Computed values

crystal; space group; system; theory; energy gap E_g of the r²SCAN calculation used as input to G₀W₀ [eV]
strontium manganese oxide Sr₂Mn₂O₅; #55; start: r²SCAN; DFT (r²SCAN); 1.65